Calculated properties

1. amorphous SiO₂ terminated by -OSi(CH₃)₃ at 2.1 nm⁻² and -OH at 2.1 nm⁻², etch step (*O)3Si(OSi(CH3)3) + HF(g) + H2O(g) → (*O)2SiF(OSi(CH3)3) + *OH + H2O(g) (HF breaking the Si-O back bond, with H2O as the proton's relay), scission of the 1.61 Å bond at the Si with starting Si-O bonds of 1.59, 1.61, 1.65 and 1.65 Å, in-plane cell area 1.45 nm²: HSE06-D3(BJ)//r2SCAN+rVV10 with a ωB97M-V cluster correction (remark: not checked against measurements; a better way to the gas may need less; one patch of a glass that a learned potential made; one site of one small amorphous model) energy required to desorb the volatile reaction product 0.43 eV